When tetragonal Cu4FeS4 in I-42m (pressurized to 3 GPa) is calculated with r2SCAN, the magnetic moment per atom is 0.44 μ_B/atom. When trigonal MnNa2O2 in P-3m1 is calculated with PBEsol+SOC, the magnetic moment per atom is 0.83 μ_B/atom.